First-principles data

Task: estimate the HSE06 on r2SCAN geometries result for an O atom (bonded to 1 In, 1 Ga and 1 Zn; to 2 In, 1 Ga and 1 Zn without the defect; 2.85 Å from the defect) at an O vacancy (charge 0; the missing O was bonded to 1 In, 2 Ga and 1 Zn; nearest metals In at 1.7 Å, Ga at 2.0 Å, Zn at 2.1 Å, Ga at 2.2 Å and In at 3.7 Å) in amorphous InGaZnO_x (In/Ga/Zn molar ratio 3/1/2) (remark: such values missed their lab check; a learned potential made the glass; it may ionize in a larger cell; the sign means little, as η is near 1).
Answer: quadrupole coupling C_Q of ¹⁷O 4.74 MHz

Task: estimate the HSE06 result for Ga-site Mn in zinc-blende GaAs (F-43m, No. 216).
Answer: distance from the Mn atom to its nearest neighbour, As (charge 0) 2.48 Å, displacement of the Mn atom from the lattice site (charge 0) 0.05 Å, distance from the Mn atom to its nearest neighbour, As (charge -1) 2.48 Å and displacement of the Mn atom from the lattice site (charge -1) 0.05 Å

Q: What does ωB97M-V/SMD//B3LYP-D4 give for the aqueous-phase attack of the OH⁻ ion that cleaves the Si–N bond of Si(NH2)3-NHSi(OH)3 (a cluster representing silicon nitride) (3 extra explicit H2O, [etchant] = 1 M, associative pathway) (remark: this method missed its lab check; the change with temperature is unreliable; ωB97M-V's Si-N barriers are far below those from measured etch rates)?
A: The Gibbs energy barrier at 80 °C (largest rise from the reactants or any minimum reached first) is 61.2 kJ/mol and the log10 of the Eyring rate per bond in s⁻¹ (80 °C, 1 mol/L of etchant) is 3.8.

Task: estimate the PBEsol ΔSCF on r2SCAN+rVV10 geometries result for a Cl atom (bonded to Mg of the surface) of reacted SiMe3Cl (split into C3H9Si (on O) and Cl (on Mg)) on bare MgO(100) (coverage 0.71 per nm²) (remark: not checked against measurements; other products may be lower).
Answer: core-level Cl 2p3/2 binding-energy shift (relative to Cl bonded to Si in gaseous SiMe3Cl) -4.06 eV

Task: estimate the r2SCAN+rVV10 result for zinc blende AlN with Ca on 33.3% of the cation sites and V on 16.7% of the cation sites (stress-free, one quasi-random Al24Ca16V8N48 cell).
Answer: effective coordination number of Al 3.8, mean bond length of Al 1.906 Å, effective coordination number of V 3.6, mean bond length of V 1.806 Å, effective coordination number of Ca 3.9 and mean bond length of Ca 2.297 Å

Q: What does HSE06-D3(BJ)//r2SCAN+rVV10 with a ωB97M-V cluster correction give for the etch step (*Si)(*SiH)2SiCl + H2O(g) → (*Si)(*SiH)SiCl(OH) + *SiH2 (H2O breaking the Si-Si chain bond) on H-terminated Si(110) (one H per surface Si atom) (simulation box with 1.25 nm² in-plane area) (remark: not checked against measurements)?
A: The adsorption energy before reaction (negative if bound) is -0.17 eV and the reaction energy (from the separated reactants to the product) is 0.47 eV.

Task: estimate the r2SCAN+rVV10 result for one triplet O2 molecule in PSG with a cation fraction P/(P + Si) of 1/9 (model Si32P4O74) (remark: not checked against measurements; the glass is a bond-switching model; the search can miss sites where the gas takes an electron or reacts).
Answer: solution energy at the lowest site (from the free gas, negative if bound, median over 5 cells) -0.30 eV and solution energy at the lowest site with zero-point energy (from the free gas, negative if bound, median over 5 cells) -0.28 eV

Task: estimate the RPBE//rev-vdW-DF2 result for the reaction Al(N(CH3)2)3Cl* → Al(N(CH3)2)2Cl* + N(CH3)2* on Al-terminated γ-TiAl(110).
Answer: activation barrier from the adsorbed reactant 0.57 eV

Q: What does r2SCAN with HSE06 band edges give for N-site C in YAl3N4 (Cm, No. 8) (ordered alloy structure, 2a position with a local environment of 2 Al and 2 Y, site–neighbour distances averaging 1.99 Å) (remark: an unsure finite-size correction; the host's gap may be too narrow; this method missed its lab check)?
A: The transition level above valence band (+3/+2) is 1.20 eV and the transition level below conduction band (+3/+2) is 2.51 eV.

Task: estimate the r2SCAN+rVV10 result for the tetragonal P42/nmc phase of ZrO2 with 3.12% of the O sublattice left vacant without charge compensation (clamping: polar-phase (111) plane at +2% biaxial strain, orientation: lowest in energy for this phase, cell: Zr32O62).
Answer: mean Bader charge of Zr 2.62 e and mean Bader charge of O -1.35 e

Q: What does RPBE on rescaled PBEsol geometries give for adsorbed N* on the (100) facet of Cu (Fm-3m, No. 225) (unreconstructed vicinal (9 -1 1) face with terraces 11.4 Å across, ledges along [011] decorated with one N per 7.6 Å, each binding to 2 edge-row Cu and 2 terrace Cu) (remark: not checked against measurements)?
A: The energy relative to its best terrace site is 0.05 eV.

Q: What does r2SCAN+rVV10 give for a slab model of the orthorhombic Pca21 ZrO2 (101) surface (free-standing, 8 cation layers) (polar axis [001], coverage of 4 H2O per 37 Å² on each face, with 1 H⁺ per 37 Å² shifted from the positive face to the negative face) (remark: not checked against measurements)?
A: The mean Bader charge of H2O bound to no cations (at the polarization's negative face) is -0.02 e, the mean bond length of H2O bound to 1 cation (at the polarization's negative face) is 2.34 Å and the mean Bader charge of H2O bound to 1 cation (at the polarization's negative face) is -0.01 e.

Task: estimate the r2SCAN+rVV10 result for tetragonal P42/nmc ZrO2 with Gd and Ta substituting 6.25% and 6.25% of the cations, respectively (fully relaxed Zr28Gd2Ta2O64 supercell, one special quasi-random structure).
Answer: effective coordination number of Gd 7.8, mean bond length of Gd 2.337 Å, effective coordination number of Zr 6.6, mean bond length of Zr 2.153 Å, effective coordination number of Ta 4.8 and mean bond length of Ta 1.956 Å

Task: estimate the HSE06 (partly with r2SCAN force constants) + T-matrix and Boltzmann transport result for Al-site P in α-Al2O3 (charge state -2, off-center P, free-carrier scattering neglected, defect concentration 1×10²⁰ cm⁻³, directionally averaged) (remark: the same calculation in r2SCAN missed its lab check on dopants that give free carriers; the defect's scattering is probably a little low).
Answer: lattice thermal conductivity at 200 K 39.2 W/(m K), lattice thermal conductivity at 400 K 19.2 W/(m K) and lattice thermal conductivity at 600 K 13.5 W/(m K)

Q: What does LAK on r2SCAN geometries give for an O atom (bonded to 2 In and 2 Zn; 3.62 Å from the defect) at interstitial H (charge -1; as a hydroxyl; nearest metals Zn at 2.4 Å, In at 2.5 Å, Zn at 2.6 Å, In at 2.6 Å and Zn at 2.8 Å) in a-InZnO (In:Zn = 1:3) (remark: such values missed their lab check; a learned potential made the glass; metals trap two of the electrons, and in HSE06 such forms are almost never as stable as charge +1; includes a lasting rearrangement of the glass)?
A: The quadrupole coupling C_Q of ¹⁷O is 1.15 MHz.

Q: What does CCSD(T)//ωB97X-D3(BJ) give for gaseous PbO2 (name: lead dioxide) (remark: not checked against measurements)?
A: The vertical ionization energy is 10.79 eV, the adiabatic ionization energy (the cation is rearranged) is 7.62 eV, the vertical electron affinity is 1.00 eV, the adiabatic electron affinity is 2.14 eV and the anion vertical detachment energy is 3.16 eV.

Task: estimate the B3LYP-D4/C-PCM result for the third intermediate in the aqueous oxidation of the Ge-Si bond of GeH(OH)2-SiH3 (a cluster model of SiGe) by H2O2 (3 further explicit waters, etchant at 1 mol/L, multistep oxidation; at this point: with the bond broken and nothing in its place).
Answer: Ge-Si distance (bond to the leaving group) 5.011 Å

Q: What does rev-vdW-DF2//r2SCAN+rVV10 give for acetylacetone (enol) adsorbed on β-Si3N4(0001) with 6.0 NH2 and 6.0 NH per nm² (coverage 0.67 per nm², reacted: split into C5H7O2 (unbound) and H (on N), 1 O-H bond opened) (remark: not checked against measurements; other products may be lower)?
A: The reactive adsorption energy from the gas (negative if exothermic) is -0.49 eV.

Task: estimate the HSE06 result for a native Ga interstitial in monoclinic Ga2O3 (lowest-energy structure taken separately for each charge) (remark: not checked against measurements).
Answer: lowest principal value of the elastic dipole (positive if it expands the crystal) (charge +3, Fermi level at the valence band top) 12.1 eV, middle principal value of the elastic dipole (positive if it expands the crystal) (charge +3, Fermi level at the valence band top) 18.4 eV and highest principal value of the elastic dipole (positive if it expands the crystal) (charge +3, Fermi level at the valence band top) 26.7 eV

Q: What does transition-state theory on r2SCAN+rVV10 give for the reaction HfCp(NMe2)3 → C11H22HfN3* + H* (by C-H scission; HfCp(NMe2)3 = (cyclopentadienyl)tris(dimethylamido)hafnium) at a full inhibitor layer of butylphosphonic acid (bound by BuPO3H2 → PC4H10O3* + ½ H2; 5.7 per nm²), less one molecule per cell, on clean (0001) surface of ruthenium (at a gas pressure of 10 Pa, in a 1.57 nm² simulation cell) (remark: not checked against measurements; from a constrained structure, not a true saddle; the final products' energy is unknown; the reference layer relaxed to a lower form; with estimated vibrations)?
A: The log10 of the net rate per site in s⁻¹, ignoring competing reactions (150 °C) is -55.1, the log10 of the net rate per site in s⁻¹, ignoring competing reactions (250 °C) is -45.9 and the log10 of the net rate per site in s⁻¹, ignoring competing reactions (350 °C) is -39.6.

Task: estimate the LAK on r2SCAN geometries result for an O atom (of a hydroxyl; neighbours Zn at 2.02 Å (which has 5 O), Zn at 2.19 Å (4 O), In at 2.21 Å (5 O); H at 0.978 Å; 0.98 Å from the defect) at interstitial H (charge +1; as a hydroxyl; nearest metals Zn at 2.3 Å, Ga at 2.5 Å, In at 2.7 Å, Zn at 2.8 Å and Ga at 3.0 Å) in amorphous In-Ga-Zn oxide (In:Ga:Zn = 1:2:1) (remark: such values missed their lab check; a learned potential made the glass; includes a lasting rearrangement of the glass).
Answer: quadrupole coupling C_Q of ¹⁷O -5.71 MHz and field-gradient asymmetry η 0.66

Task: estimate the HSE06 result for Al-site Ir in wurtzite AlN (P63mc, No. 186) (using elemental reference phases for the atomic chemical potentials) (remark: a hybrid suits this metal reservoir poorly; not checked against measurements).
Answer: formation energy with Fermi level at valence band top (charge -2) 14.98 eV, formation energy with Fermi level at valence band top (charge -3) 20.03 eV and formation energy with Fermi level at valence band top (charge -4) 25.52 eV

Q: What does transition-state theory on r2SCAN+rVV10 (no better than guessing on published processes) give for the initial uptake of bis(cyclopentadienyl)dimethylhafnium after the inhibitor bis(dimethylamino)dimethylsilane (100 Pa; a layer with a one-molecule gap in each cell wherever it stays) on clean Cu(111) vs. amorphous HfO2 with 6.7 OH/nm² (precursor pressure of 10 Pa) (remark: this method missed its lab check on sticking probabilities; first steps on ideal surfaces, not a film's selectivity; one patch of a glass that a learned potential made; the limits are for a further step that takes 1 s or no time; this approach missed its lab check on selectivity; uptake on Cu(111) may be too high; uptake on HfO2 is rough)?
A: The lower limit of log10 of the uptake rate on Cu(111) over that on HfO2 (150 °C) is -1.1, the lower limit of log10 of the uptake rate on Cu(111) over that on HfO2 (250 °C) is -2.0, the lower limit of log10 of the uptake rate on Cu(111) over that on HfO2 (350 °C) is -1.4, the upper limit of log10 of the uptake rate on Cu(111) over that on HfO2 (150 °C) is 3.6, the upper limit of log10 of the uptake rate on Cu(111) over that on HfO2 (250 °C) is 3.2 and the upper limit of log10 of the uptake rate on Cu(111) over that on HfO2 (350 °C) is 2.8.

Q: What does r2SCAN+rVV10 give for SiMe3(OH) adsorbed on bare W(110) (molecular adsorption, coverage 0.88 nm⁻²)?
A: The shortest bond from adsorbate O to surface W is 2.20 Å, the largest change in Si-O bond length on adsorption is 0.061 Å, the largest change in Si-C bond length on adsorption is -0.016 Å and the largest change in O-H bond length on adsorption is 0.011 Å.